DFT results

Formula & Theory & Remark & Mean Fermi velocity [10⁵ m/s] \\
\hline
anti-NiAs-type niobium nitride & GGA-PBE & doubtful & 4.531 \\